Calculated properties

When AgAuO (P4/mmm) is calculated with GGA-PBEsol (remark: without LO-TO splitting), the highest Γ-point phonon frequency is 451 1/cm.
We ran GGA-PBE on BaSrCoNiO₅ (Pmmm) (4 GPa) and found that its unit cell dimension a is 3.733 Å, its lattice parameter b is 5.510 Å, its c lattice constant is 5.536 Å, its mass per unit volume is 6.162 g/cm^3, its nearest-neighbor distance averaged over all atoms is 2.048 Å and its minimum first-shell coordination distance d_min of Ba is 2.739 Å.
When CsGeI₂Br (P4/mmm) is calculated with GGA-PBEsol, the G_VRH is 13.22 GPa, the isotropic Young's modulus in the Voigt–Reuss–Hill (VRH) scheme is 33.33 GPa, the elastic constant C11 is 52.97 GPa, the elastic constant C12 is 5.60 GPa and the elastic constant C13 is 9.65 GPa.
When Ni₆Sn₂BiSb (Pmm2) is calculated with r²SCAN, the density of electronic states g(E) within roughly 0.2 eV on either side of the Fermi level is 0.492 states/eV per atom.
We ran PBE+D3(BJ) on AlB₃P₄ (P-6m2) and found that its mass per unit volume is 2.114 g/cm^3, its nearest-neighbor distance averaged over all atoms is 1.981 Å, its unit cell dimension a is 3.431 Å, its c lattice constant is 14.12 Å and its average P-site bond length (3 nearest neighbors) is 1.981 Å.
When Hg₂PbSe₂Te (Immm) is calculated with PET-MAD-S 1.6 (machine-learned potential), the E_f is -0.26 eV atom⁻¹.
We ran r²SCAN on La₃AlO₆ (Cm) and found that its hole eff. mass (directional harmonic avg.) is 2.252 m₀.
We ran DFT-LDA on ordered Ga₀.₅Al₀.₅P₀.₅Sb₀.₅ (R3m) and found that its cell volume per atom is 23.9 Å³ per atom.
When CaPbPt₃O₈ (R3m) is calculated with MACE-MPA-0 (machine-learned potential), the elastic constant C44 is 18.25 GPa, the Poisson's ratio (Hill) is 0.376, the longitudinal sound velocity vl (polycrystalline) is 4.117 km s⁻¹, the polycrystalline shear wave velocity is 1.836 km s⁻¹ and the Debye temperature from elastic wave velocities is 254.1 K.
When SnF2 (P41212) (started as P212121) is calculated with HSE06@PBE, the calculated electronic band gap is 4.15 eV.
When antiperovskite Cr₃PtN (biaxially strained by +1.2% in the (111) plane) is calculated with GGA-PBEsol, the cell volume per atom is 11.1 Å³ per atom.
When Li₃TaO₄ (Pmn2₁) (under uniaxial strain of +0.5% in the [001] direction) is calculated with GGA-PBE (remark: doubtful), the hole eff. mass (directional harmonic avg.) is 3.247 m₀.
When Pb₂HfNbO₆ (I4mm) is calculated with GGA-PBEsol, the mass per unit volume is 9.490 g/cm^3, the nearest-neighbor distance averaged over all atoms is 2.133 Å, the unit cell dimension a is 5.789 Å, the c lattice constant is 8.163 Å and the average Nb-site bond length (6 nearest neighbors) is 2.010 Å.
We ran GGA-PBEsol on CdCo₄O₅ (I-4m2) and found that its density of electronic states g(E) within roughly 0.2 eV on either side of the Fermi level is 0.904 states/eV per atom, its spin polarization near EF is -39.95 % and its maximum site-projected spin moment is 2.390 μ_B.
We ran GGA-PBEsol on Cu₃Ni (I4/mmm) and found that its density of electronic states g(E) within roughly 0.2 eV on either side of the Fermi level is 0.459 states/eV per atom and its Fermi velocity averaged over the Fermi surface is 5.594 10⁵ m/s.
When In4PAsSb2 (R3m) (+1% biaxial strain in the (0001) plane) is calculated with GGA-PBEsol, the strain along the (0001) plane normal is -0.610 %.
When Tb₃FeAlS₇ (P6₃) is calculated with GGA-PBE, the E_f is -1.85 eV atom⁻¹.
We ran PET-OMat-S (machine-learned potential) on Mn₃CoB₄ (Pm) (remark: without LO-TO splitting) and found that its highest Γ-point phonon frequency is 744 1/cm.
We ran GGA-PBE on Cu₂Ag₅In₃ (Pm) (6 GPa) and found that its density of electronic states g(E) within roughly 0.2 eV on either side of the Fermi level is 0.311 states/eV per atom.
When BaSrTi2O6 (P4/mmm) (+2.4% biaxial strain in the (100) plane) is calculated with PET-OMAD-S (machine-learned potential), the E_strained − E_unstrained is 14.01 meV atom⁻¹ and the avg. in-plane stress (+ = tension) is 7.377 GPa.
We ran optB88-vdW on In₃Al₄P₅As₂ (Cm) (sheared by +3.6% between the [001] and [010] axes) and found that its electron effective mass is 0.11 m₀.
We ran r²SCAN on a sheet of CdI2 and found that its ionization potential is 6.70 eV.
We ran PBE+D3(BJ) on In3NPAs (P3m1) (+1.5% uniaxial strain along [0001], other dimensions held) and found that its density of electronic states g(E) within roughly 0.2 eV on either side of the Fermi level is 0.127 states/eV per atom, its E_strained − E_unstrained is 2.201 meV atom⁻¹ and its σ (uniaxial, tension positive) is 1.954 GPa.
We ran HSE06@PBE on a two-dimensional (2D) nanosheet of ordered SnS₀.₅Te₀.₅ (in-plane strain: +1%, biaxial) and found that its electron affinity χ is 3.37 eV.
When Co₂Cu (P-3m1) (biaxially strained by +1.5% in the (0001) plane) is calculated with MEAM (force field), the cell volume per atom is 11.6 Å³ per atom.
We ran GGA-PBEsol on Co₃NiSi₈ (Pmmm) and found that its cell volume per atom is 12.6 Å³ per atom.
We ran GGA-PBE on Ge2ZrHfO6 (P4/mmm) and found that its mass per unit volume is 6.068 g/cm^3, its nearest-neighbor distance averaged over all atoms is 2.227 Å, its unit cell dimension a is 4.119 Å, its c lattice constant is 8.241 Å and its average Ge-site bond length (12 nearest neighbors) is 2.913 Å.
When HfTi₂NbSi₄ (Pmmm) is calculated with MACE-MPA-0 (machine-learned potential), the cell volume per atom is 15.7 Å³ per atom.
We ran RPBE on Nb3TiN4 (P-6m2) and found that its calculated electronic band gap is 0.00 eV.
When ordered Si₀.₅Ge₀.₄Sn₀.₁ (R3m) is calculated with rev-vdW-DF2, the density of electronic states g(E) within roughly 0.2 eV on either side of the Fermi level is 0.074 states/eV per atom.
When zinc-blende Si₀.₅Ge₀.₅ is calculated with PET-OMAD-S (machine-learned potential), the bulk modulus K is 77 GPa.
When HfSnSe₄ (P-3m1) is calculated with optB88-vdW, the calculated smallest valence-to-conduction band gap at the same k-point is 1.010 eV.